Simulation summary

Task: estimate the WC result for ZrTi2Si2 in P4/mbm.
Answer: density of states within about 0.2 eV of the Fermi energy 0.791 states/eV per atom

Task: estimate the HLE17 result for Mn4Co2PbSi in P-4m2.
Answer: density of states within about 0.2 eV of the Fermi energy 0.692 states/eV per atom, spin polarisation of the electronic states near the Fermi level -50.02 % and maximum atom-resolved spin moment 3.752 μ_B

Q: What does HSE06 give for Ta2WB6 in R-3m ([11-20] axis strained uniaxially by +2%)?
A: The density of states within about 0.2 eV of the Fermi energy is 0.308 states/eV per atom.

Q: What does LDA give for CaScS2 in R-3m?
A: The density of states within about 0.2 eV of the Fermi energy is 0.386 states/eV per atom and the average Fermi velocity is 5.595 10⁵ m/s.

Task: estimate the LAK result for HfTiAg in P4/mmm.
Answer: density of states within about 0.2 eV of the Fermi energy 0.380 states/eV per atom

Task: estimate the PBEsol result for TiRhCu2 in I4/mmm.
Answer: density of states within about 0.2 eV of the Fermi energy 0.407 states/eV per atom and average Fermi velocity 3.900 10⁵ m/s

Q: What does r²SCAN give for Ir7Sn in Fm-3m ([110] axis strained uniaxially by +1.6%)?
A: The density of states within about 0.2 eV of the Fermi energy is 0.754 states/eV per atom, the strain energy per atom is 5.122 meV/atom and the applied uniaxial stress (σ > 0 for tension) is 6.855 GPa.

Task: estimate the r²SCAN result for ScTi2N3 in P-3m1 (on the lattice of ScHf2N3).
Answer: density of states within about 0.2 eV of the Fermi energy 0.375 states/eV per atom